Cu1 Ho1 S2 (P3m1) (temperature: 300, carriers: holes, doping: 19) was studied in AMSET in r²SCAN with spin-orbit coupling, where its μp at room temperature from AMSET equals 46 cm²/Vs, its p-type Seebeck coefficient S (10¹⁹ cm⁻³, 300 K, AMSET) equals 304 μV/K and its (S²σ)_max for hole doping (AMSET, T = 300 K) equals 19.0 μW/(cm K²). ordered AgHg0.5Zn0.5 (P4/mmm) was studied in r²SCAN, where its mean atomic volume equals 18 A^3/atom. Li1 P4 (C2/m) was studied in r²SCAN, where its total magnetic moment per atom equals 0.0 μB per atom. Within r²SCAN+rVV10, Cl1 Cs1 I1 (I4/mmm) is found to have a density ρ of 3.74 g cm⁻³, a formation energy with respect to competing phases of 16 meV per atom and an atomization energy per atom of 2.73 eV/atom.